Simulation summary

Q: What does r2SCAN-D4//ωB97X-D3(BJ) give for the gas-phase dissociation As(tBu)Cl2 → AsCl2 + tBu (remark: not checked against measurements)?
A: The bond dissociation energy at 0 K is 2.18 eV.

Q: What does CCSD(T)//ωB97X-D3(BJ) give for the gas-phase dissociation ScCl3(NH3) → ScCl3 + NH3 (remark: not checked against measurements)?
A: The bond dissociation energy at 0 K is 1.65 eV.

Q: What does PBE0-D3(BJ)//ωB97X-D3(BJ) give for the gas-phase dissociation SiMe2(NMe2) → SiMe2 + NMe2 (remark: not checked against measurements)?
A: The bond dissociation energy at 0 K is 2.97 eV.

Q: What does r2SCAN-D4//ωB97X-D3(BJ) give for the gas-phase dissociation W(C2H4)(CO)4 → W(CO)4 + C2H4 (remark: not checked against measurements)?
A: The bond dissociation energy at 0 K is 1.79 eV.

Q: What does ωB97M-V//ωB97X-D3(BJ) give for the gas-phase dissociation isoprene → CH3C(CH2)CCH2 + H (parent molecule: 2-methyl-1,3-butadiene) (remark: not checked against measurements)?
A: The bond dissociation energy at 0 K is 4.23 eV.

Q: What does r2SCAN-D4//ωB97X-D3(BJ) give for the reaction MoO$_{2}$ClI(g) → MoO$_{2}$I(g) + Cl(g) (remark: not checked against measurements)?
A: The bond dissociation energy at 0 K is 4.39 eV.

Task: estimate the r2SCAN-D4//ωB97X-D3(BJ) result for the loss of CO from Ru(C$_{4}$H$_{6}$)(CO)$_{2}$ to give Ru(C$_{4}$H$_{6}$)(CO) in the gas phase (ligand: butadiene) (remark: not checked against measurements).
Answer: bond dissociation energy at 0 K 2.17 eV

Task: estimate the ωB97M-V//ωB97X-D3(BJ) result for the gas-phase dissociation InMe(SiH3) → InMe + SiH3 (remark: not checked against measurements).
Answer: bond dissociation energy at 0 K 1.13 eV

Q: What does PBE0-D3(BJ)//ωB97X-D3(BJ) give for the gas-phase dissociation SiHMe3 → SiHMe2 + CH3 (remark: not checked against measurements)?
A: The bond dissociation energy at 0 K is 3.74 eV.

Task: estimate the ωB97M-V//ωB97X-D3(BJ) result for the reaction C$_{6}$F$_{12}$O(g) → CF$_{3}$CF$_{2}$C(O)C(CF$_{3}$)$_{2}$(g) + F(g) (parent molecule: perfluoro(2-methyl-3-pentanone)) (remark: not checked against measurements).
Answer: bond dissociation energy at 0 K 4.44 eV

Q: What does ωB97M-V//ωB97X-D3(BJ) give for the reaction RuBr$_{4}$(g) → RuBr$_{3}$(g) + Br(g) (remark: not checked against measurements)?
A: The bond dissociation energy at 0 K is 1.88 eV.

Task: estimate the PBE0-D3(BJ)//ωB97X-D3(BJ) result for the gas-phase dissociation Mg(NH2)(OtBu) → Mg(NH2) + OtBu (remark: not checked against measurements).
Answer: bond dissociation energy at 0 K 3.92 eV

Q: What does ωB97M-V//ωB97X-D3(BJ) give for the gas-phase dissociation InCl2(NHtBu) → InCl(NHtBu) + Cl (remark: not checked against measurements)?
A: The bond dissociation energy at 0 K is 3.90 eV.

Q: What does B2GP-PLYP-D3(BJ)//ωB97X-D3(BJ) give for the loss of SiH$_{3}$ from Si$_{2}$H$_{5}$Cl to give SiH$_{2}$Cl in the gas phase (parent molecule: chlorodisilane) (remark: not checked against measurements)?
A: The bond dissociation energy at 0 K is 3.21 eV.

Q: What does B2GP-PLYP-D3(BJ)//ωB97X-D3(BJ) give for the reaction BH$_{3}$(CO)(g) → BH$_{2}$(CO)(g) + H(g) (remark: not checked against measurements)?
A: The bond dissociation energy at 0 K is 3.22 eV.

Q: What does ωB97M-V//ωB97X-D3(BJ) give for the gas-phase dissociation InMe2(GeH3) → InMe(GeH3) + CH3 (remark: not checked against measurements)?
A: The bond dissociation energy at 0 K is 2.69 eV.

Task: estimate the ωB97M-V//ωB97X-D3(BJ) result for the gas-phase dissociation 1,4-C6H4(NH2)2 → C6H7N2 (SMILES [NH]c1ccc(N)cc1) + H (parent molecule: 1,4-diaminobenzene) (remark: not checked against measurements).
Answer: bond dissociation energy at 0 K 3.65 eV

Q: What does CCSD(T)//ωB97X-D3(BJ) give for the loss of NH$_{2}$ from Ir(NH$_{2}$)$_{2}$ to give Ir(NH$_{2}$) in the gas phase (remark: not checked against measurements)?
A: The bond dissociation energy at 0 K is 3.72 eV.

Task: estimate the CCSD(T)//ωB97X-D3(BJ) result for the gas-phase dissociation BH2(tBu) → BH2 + tBu (remark: not checked against measurements).
Answer: bond dissociation energy at 0 K 4.10 eV

Q: What does ωB97M-V//ωB97X-D3(BJ) give for the gas-phase dissociation GeH3(CF3) → GeH3 + CF3 (remark: not checked against measurements)?
A: The bond dissociation energy at 0 K is 3.31 eV.

Task: estimate the CCSD(T)//ωB97X-D3(BJ) result for the gas-phase dissociation SiMe2(SH) → SiMe(SH) + CH3 (remark: not checked against measurements).
Answer: bond dissociation energy at 0 K 2.18 eV

Task: estimate the PBE0-D3(BJ)//ωB97X-D3(BJ) result for the gas-phase dissociation RhCp(CO)(PMe3) → RhCp(CO) + PMe3 (remark: not checked against measurements; a ground state's spin is unsure).
Answer: bond dissociation energy at 0 K 2.64 eV

Task: estimate the CCSD(T)//ωB97X-D3(BJ) result for the gas-phase dissociation WO(OH) → W(OH) + O (remark: not checked against measurements; a ground state's spin is unsure).
Answer: bond dissociation energy at 0 K 7.66 eV

Q: What does B2GP-PLYP-D3(BJ)//ωB97X-D3(BJ) give for the gas-phase dissociation Ti(SH) → Ti + SH (remark: not checked against measurements; a ground state's spin is unsure)?
A: The bond dissociation energy at 0 K is 3.04 eV.